Calculated properties

formula, symmetry, system, method, remark, result
Ge2STe, Cm, "In on the Ge site (site 1 of 2), 1 of 18 replaced", DFT-PBE, doubtful: it includes the strain energy of another functional's geometry, ΔE_sub -0.05 eV
Cs4RbF5, C2/m, "(010) surface, 8.5 Å film", PET-MAD-S 1.6 (machine-learned potential), -, E_surf 0.31 J/m^2